[LAK] orthorhombic V2HfSi6 (space group #21) (remark: doubtful: it includes the strain energy of another functional's geometry): formation enthalpy = -0.3 eV atom⁻¹
[MACE-MPA-0+D3(BJ) (machine-learned potential)] monoclinic ordered Sn0.5Si0.5O2 (space group #9): formation enthalpy = -2.2 eV atom⁻¹
[SevenNet-l3i5 (machine-learned potential)] monoclinic Al2SiO5 (space group #15): formation enthalpy = -2.8 eV atom⁻¹; vs measured: Al2SiO5 (sillimanite, Pnma): formation enthalpy -2587.8 kJ/mol (298 K, adjusted within uncertainties for consistency among polymorphs, calorimetry and phase equilibria)
[optB88-vdW] cubic Ta2LiCsO6 (space group #225) (remark: doubtful: it includes the strain energy of another functional's geometry): formation enthalpy = -2.8 eV atom⁻¹
[DFT (PBEsol)] orthorhombic GaInPSb (space group #25): formation enthalpy = -0.1 eV atom⁻¹
[r2SCAN meta-GGA] trigonal PtSiCSn (space group #156) (remark: doubtful: it includes the strain energy of another functional's geometry): formation enthalpy = 0.1 eV atom⁻¹
[PET-OMAD-S (machine-learned potential)] GaB12C2 (space group R-3m): formation enthalpy = 0.0 eV atom⁻¹
[DFT-LDA] PbZnSSe (space group P3m1): formation enthalpy = -0.5 eV atom⁻¹
[PBE+D3(BJ)] trigonal ordered CdS0.5Te0.5 (space group #156), P3m1 site ordering, fraction of unlike pairs = 38%: formation enthalpy = -0.5 eV atom⁻¹
[AM05] trigonal TiSiC2 (space group #156) (remark: doubtful: it includes the strain energy of another functional's geometry): formation enthalpy = -0.1 eV atom⁻¹
[DFT (PBEsol)] monoclinic Sn2SiC3 (space group #8): formation enthalpy = 0.5 eV atom⁻¹
[MACE-MPA-0 (machine-learned potential)] hexagonal SrBaGe2S6 (space group #187): formation enthalpy = -0.9 eV atom⁻¹